{"formula": "monoclinic ZrO2", "case": "complex of Al incorporated on the Zr sublattice and La incorporated on the Zr sublattice, q = -2", "xc": "r²SCAN", "Bader partial charge q on one oxygen atom lying 4.0 Å from the defect center [e]": -1.35, "Bader partial charge q on one oxygen atom lying 4.3 Å from the defect center [e]": -1.36}
{"formula": "Si–Si oxidation by HO2⁻(aq) in silicon modeled as the SiF3-SiH2SiH3 cluster", "case": "stepwise oxidation mechanism, 3 additional explicit waters, etchant concentration 1 mol/L", "xc": "ωB97M-V/SMD//B3LYP-D4", "remark": "this method missed its lab check; another path, with a much lower barrier, may be taken instead", "effective activation Gibbs energy at 25 °C (maximum rise above the lowest preceding minimum, reactants included) [kJ mol⁻¹]": 64.8, "base-10 logarithm of the per-bond Eyring rate in s⁻¹ at 25 °C and an etchant concentration of 1 mol L⁻¹": 1.4}
{"formula": "hydroxylated monoclinic HfO2(001) (bridging OH density 7.6 nm⁻²)", "case": "band of the bend of OH bonded to two Hf (the highest in wavenumber of 4 such; one mode per cell) at the reacting site after the step O-H* + HfCl4 → O-HfCl3* + HCl, cell area 1.1 nm²", "xc": "r2SCAN+rVV10", "remark": "such values missed their lab check in r2SCAN+rVV10; the product may have lower forms", "harmonic wavenumber [1/cm]": 1215, "ω_harm (D in place of H) [1/cm]": 877}
{"formula": "elementary step Al(acac)(CH3)2* → Al(CH3)2* + acac* on Mo(321)", "case": "acac: acetylacetonate", "xc": "rev-vdW-DF2", "remark": "this method missed its lab check", "activation barrier relative to the adsorbed reactant [eV]": 0.04, "ETS relative to the gas-phase reactant [eV]": -3.54}
{"formula": "cubic AlRh", "sg": "Pm-3m", "case": "Si incorporated on the Al sublattice", "xc": "r²SCAN", "remark": "not checked against measurements", "defect formation energy of dissolved Si, chemical potentials fixed by bulk Si and bulk Al [eV]": 1.13}
{"formula": "am-Ga2O3", "case": "O atom (bonded to 3 Ga; 3.05 Å from the defect) at interstitial H (charge -1; as a hydroxyl; nearest metals Ga at 2.4 Å, Ga at 2.4 Å, Ga at 2.9 Å, Ga at 3.3 Å and Ga at 3.4 Å)", "xc": "r²SCAN", "remark": "such values missed their lab check; a learned potential made the glass; metals trap two of the electrons; includes a lasting rearrangement of the glass", "C_Q(¹⁷O) [MHz]": 5.59, "ηQ": 0.10}
{"formula": "rutile GeO2", "sg": "P42/mnm", "case": "oxygen divacancy, charge +1, spin 1/2, about C2h symmetry, nucleus: O with 3 Ge at 1.85 to 1.95 Å, 3.42 Å from the atom with the most spin, mean of 4 alike", "xc": "PBEsol on HSE06 geometries", "¹⁷O hyperfine coupling (Axx + Ayy + Azz)/3 [MHz]": -3.31, "uniaxial hyperfine constant b of the oxygen-17 nucleus (A∥ = a + 2b) [MHz]": -0.47, "¹⁷O nuclear quadrupole coupling e²Qq/h [MHz]": 7.22, "spin density integrated over the atom's Voronoi cell [electrons]": 0.003}
{"formula": "additional O atom in a-Ru70Ta30", "case": "averaged over the simulated samples, no tunneling contribution", "xc": "r2SCAN + harmonic transition-state theory", "remark": "not checked against measurements; the glass itself settled at a site, which makes this unsure; a most stable site has a host atom moved to another place, and a lower one may have been missed; for H in metallic glasses such barriers are mostly above the measured ones; a learned potential made the glass; may be off by several orders of magnitude", "log10 diffusivity (m²/s, 25 °C)": -41.1, "log10 diffusivity (m²/s, 100 °C)": -34.2, "log10 diffusivity (m²/s, 400 °C)": -22.0}
{"formula": "amorphous mixed oxide of indium, gallium and zinc in the atomic proportions 1:3:6", "case": "O atom (bonded to 2 In and 2 Zn; 2.55 Å from the defect) at interstitial H (charge +1; as a hydroxyl; nearest metals Zn at 2.3 Å, Zn at 2.4 Å, Zn at 2.5 Å, Zn at 2.6 Å and In at 2.8 Å)", "xc": "LAK on r2SCAN geometries", "remark": "such values missed their lab check; a learned potential made the glass; includes a lasting rearrangement of the glass", "C_Q(¹⁷O) [MHz]": 2.07}
{"formula": "clean, 2×1-reconstructed (001) face of silicon", "case": "band of the bend of SiH bonded to Ge and two Si (2 modes per cell) at the reacting site after the step SiHCl3(g) → SiCl3* + H* (at the two atoms of one dimer (bare Si and bare Ge)), cell area 2.4 nm²", "xc": "GGA-PBEsol", "remark": "the product may have lower forms", "intensity-weighted band center in the harmonic approximation [1/cm]": 580}
{"formula": "zinc-blende GaAs", "sg": "F-43m", "case": "Si on As's site next to Si on As's site, in its lowest form at each charge", "xc": "HSE06", "minimum principal component of the elastic dipole tensor for q = 0 (positive = expansive) [eV]": -9.5, "intermediate principal elastic dipole component, charge 0 (sign convention: positive = expansive) [eV]": 3.1, "largest principal value of the elastic dipole tensor in charge state 0 (positive for lattice expansion) [eV]": 4.3}
{"formula": "diamond(100)-(2×1), with one H on each dimer atom, after adsorbing 1.0 O per nm²", "case": "reaction H2O(g) → O(surface) + H2(g), 1.01 nm² surface cell", "xc": "r2SCAN+rVV10", "remark": "this method missed its lab check on metals; a rebuilt layer, which a real surface needn't reach", "average reaction energy from zero to this coverage [eV]": 0.73}
{"formula": "short-circuited TiN(001)/PbZr0.5Ti0.5O3(001)/TiN(001) heterostructure with PbZr0.5Ti0.5O3 in the tetragonal P4mm phase", "case": "16 cation planes thick, ending in (Zr,Ti)O2 below and PbO above, ordered alloy, rock-salt TiN strained to fit the film, abrupt single-domain model, polarized toward the top interface, planes counted from the interface that the polarization points away from", "xc": "r2SCAN+rVV10", "remark": "not checked against measurements; the electrode is strained by up to 5.5%", "DOS(EF) of cation plane 1 [per eV per cation]": 0.047, "DOS(EF) of cation plane 2 [per eV per cation]": 0.0017, "DOS(EF) of cation plane 3 [per eV per cation]": 0.00055, "DOS(EF) of cation plane 4 [per eV per cation]": 7.1e-05, "DOS(EF) of cation plane 5 [per eV per cation]": 3e-05, "DOS(EF) of cation plane 6 [per eV per cation]": 5.7e-06}
{"formula": "α-cristobalite SiO2(101) surface with 4.9 single silanol groups per nm²", "case": "band of the Hf-N stretch of N bonded to two C and Hf (mixed with the rock of CH3 bonded to N; symmetric N-C stretch of CH3 bonded to N; the higher in wavenumber of 2 such; one mode per cell) at the reacting site after the step O-H* + HfCp(NMe2)3 → O-Hf(C5H5)(NMe2)2* + HNMe2, cell area 1.6 nm²", "xc": "GGA-PBEsol", "remark": "not checked against measurements; the product may have lower forms; rough, from few k-points", "IR intensity per cell summed over both in-plane directions [km/mol]": 19}
{"formula": "amorphous In-Ga-Zn oxide (In:Ga:Zn = 3:1:1)", "case": "O atom (neighbours Ga at 1.84 Å (which has 4 O), Ga at 1.85 Å (3 O), Zn at 1.94 Å (4 O); 5.02 Å from the defect) at an O vacancy holding one H (charge 0; as H on metal; the missing O was bonded to 2 In and 2 Zn; nearest metals Zn at 1.8 Å, In at 2.1 Å, Zn at 2.5 Å, In at 2.5 Å and Zn at 3.7 Å)", "xc": "LAK on r2SCAN geometries", "remark": "a learned potential made the glass; it may ionize in a larger cell; this form is never the stable one in HSE06", "atomic s spin population ρs in the PAW sphere [electrons]": 0.010, "atomic p spin population (PAW sphere) [electrons]": 0.044}
{"formula": "Y at the coincidence interface of Mo(110) with TiN(001)", "case": "one solute atom per 0.84 nm², matched at 12:10 surface cells, rotated by 26.2°, TiN strained by -1.9% and -4.1%", "xc": "r²SCAN", "remark": "this method missed its lab check; an idealized interface, with no sites tried inside the TiN; the fracture surfaces are metastable", "Rice-Wang change in work of separation per solute atom, solute on the TiN fracture surface (negative if embrittling) [eV]": 1.88, "solute-induced change in the work of separation per unit area, with the solute left on the TiN fracture surface [J/m²]": 0.36}
{"formula": "InGaZnO4 (amorphous, quench rate = 3 K/ps)", "case": "O atom (bonded to 2 In and 1 Ga; 3.76 Å from the defect) at an O vacancy with one H 2.2 Å away (charge -1; as H on metal; the missing O was bonded to 2 Ga and 1 Zn; the metals nearest to the vacant site are Ga at 1.6 Å, Ga at 1.6 Å, Zn at 2.1 Å, Ga at 3.2 Å and Zn at 3.4 Å)", "xc": "r²SCAN", "remark": "such values missed their lab check; a learned potential made the glass; metals trap two of the electrons, and in HSE06 such forms are almost never as stable as charge +1", "C_Q(¹⁷O) [MHz]": 5.30, "ηQ": 0.18}
{"formula": "gas-phase reaction Ru(C2H5)Cp(CO)2 + SiH(OSiH3)3 → RuH(C2H5)(CO)2 + Si(OSiH3)3(cyclo[CHCHCHCHCH])", "case": "second reactant: a molecular model of a hydride; surface modeled: silica", "xc": "ωB97X-D3(BJ)", "activation entropy ΔS‡ at 298 K and 1 bar for the singlet pathway from isolated reactants [J/(mol K)]": -222.2, "change in zero-point energy on going from the free reactants to the singlet transition state [kJ mol⁻¹]": 0.8}
{"formula": "outdiffusion of sulfur at the NbSi2(10-12) surface with Si termination", "case": "1.0 S atoms/nm², from the most stable subsurface site within 2.15 Å of the surface to the most stable surface site", "xc": "r2SCAN+rVV10 on rescaled rev-vdW-DF2 geometries", "remark": "not checked against measurements; a host atom moved far off its site; metastable, as a structure with a displaced host atom lies over 1 eV lower; a lower route may have been missed; the saddle leads to a state with a displaced host atom", "ZPE-uncorrected overall barrier [eV]": 0.23}
{"formula": "amorphous In-Ga-Zn oxide (In:Ga:Zn = 1:1:2)", "case": "O atom (neighbours Ga at 1.87 Å (which has 4 O), Zn at 2.06 Å (5 O), In at 2.08 Å (5 O), Zn at 2.31 Å (5 O)), defect-free, quenched sample 8, 1 eV broadening, energy scale calibrated to ZnO's measured peak", "xc": "r2SCAN with a full core hole", "remark": "not checked against measurements; a learned potential made the glass", "O K-edge absorption cross section at the 1st of 4 peaks [Mb]": 0.88, "absolute height of the 2nd of 4 peaks in the oxygen K-edge absorption spectrum [Mb]": 0.93, "σ_abs at the 3rd of 4 O K-edge peaks [Mb]": 0.50, "photoabsorption cross-section σ at O K-edge peak 4 of 4 [Mb]": 0.35}
{"formula": "Si3H8* → SiH3SiHSiH3* + H* on Co/Si-terminated CoSi(100) with 2.6 acac per nm²", "case": "1.56 nm² cell, acac: acetylacetonate", "xc": "r2SCAN+rVV10//rev-vdW-DF2", "remark": "not checked against measurements; an adsorbate has partly split; it may split as it lands; the slab's lower magnetic state isn't used", "ΔE of reaction with adsorbates at infinite separation [eV]": -0.09}
{"formula": "the gas-phase ligand exchange SiH2(OCH3)2 + BH3 → SiH3OCH3 + BH2OCH3", "xc": "PW6B95-D3(BJ)//ωB97X-D3(BJ)", "remark": "not checked against measurements", "ΔH‡ (298 K, singlet path, vs. separated reactants) [kJ mol⁻¹]": -25.8}
{"formula": "aqueous Si–N cleavage of the Si(OH)3-NHSi(NH2)3 cluster model of SiN_x with water as the reactant and H3PO4 as the promoter", "case": "3 extra explicit H2O, [etchant] = 1 M, associative alternative to the lowest pathway found", "xc": "ωB97M-V/SMD//B3LYP-D4", "remark": "this method missed its lab check; ωB97M-V's Si-N barriers are far below those from measured etch rates", "effective activation Gibbs energy at 25 °C (maximum rise above the lowest preceding minimum, reactants included) [kJ mol⁻¹]": 70.2}
{"formula": "amorphous Ga-Zn oxide (Ga:Zn = 5:1)", "case": "O atom (bonded to 3 Ga; to 4 Ga without the defect; 2.64 Å from the defect) at an O vacancy holding two H (charge +2; as one H on metal and a hydroxyl; the missing O was bonded to 3 Ga; nearest metals Ga at 1.6 Å, Ga at 2.6 Å, Ga at 3.0 Å, Ga at 3.3 Å and Ga at 3.3 Å)", "xc": "HSE06 on r2SCAN geometries", "remark": "such values missed their lab check; a learned potential made the glass", "C_Q(¹⁷O) [MHz]": 3.91}